Calculated properties

- ordered PbZr0.5Ti0.5O3 (R3m), molybdenum atom occupying a lead lattice site, Wyckoff 3a site, 9-fold coordinated by O, mean neighbour distance 2.77 Å: r2SCAN with HSE06 band edges (remark: a lower state may be missing; less sure for a partly filled d or f shell; the host's gap is unsure) (+/-) transition level above the valence band 3.00 eV, (+/-) transition level below the conduction band 0.88 eV, (-/2-) double acceptor level above the valence band 3.10 eV, (-/2-) double acceptor level below the conduction band 0.77 eV
- substitutional Si on the S site in freestanding 1T-HfS2 monolayer: dielectric-dependent range-separated hybrid r2SCAN (remark: such values missed their lab check) acceptor ionization energy (0/-) 2.04 eV, (0/-) acceptor level below the conduction band 1.02 eV, defect level ε(0/-1) with respect to the vacuum level -5.46 eV, (-/2-) double acceptor level above the valence band 2.51 eV, (-/2-) double acceptor level below the conduction band 0.54 eV, defect level ε(-1/-2) with respect to the vacuum level -4.98 eV